B1 strontium monosulfide, sheared by +3% between the [001] and [110] axes by PBE+SOC (remark: doubtful) => conduction-band effective mass 0.41 m_e
titanium orthosilicate (#119) by WC (remark: doubtful) => conduction-band effective mass 1.03 m_e
YGaN2 (P3m1), -2.25% biaxial strain in the (11-20) plane, other dimensions held by GGA-PBEsol => conduction-band effective mass 0.15 m_e
BN (Fmm2) by rev-vdW-DF2 => conduction-band effective mass 0.48 m_e
Li2PtCl6 (Fm-3m) by r²SCAN => conduction-band effective mass 0.57 m_e
tetragonal germanium disulphide (#122) by PBEsol+SOC => conduction-band effective mass 0.77 m_e
Ga2AlP3 (#156) by GGA-PBEsol => conduction-band effective mass 0.36 m_e
half-Heusler TiIrSb (#216) by LDA => conduction-band effective mass 0.61 m_e